Simulation summary

compound & case & theory & remark & axial hyperfine parameter b of ⁹¹Zr (defined by A∥ = a + 2b) [MHz] \\
\hline
m-ZrO₂ & Cl_O center, charge +2, spin 1/2, on the O site with 3 Zr at a mean 2.09 Å, about C1 symmetry, nucleus: Zr with 7 O at 2.06 to 2.30 Å and 1 Cl at 2.95 Å, 2.19 Å from the atom with the most spin & DD-PBE0 on HSE06 geometries & this charge is never the stable one; the isotropic part lacks core polarization & 0.33 \\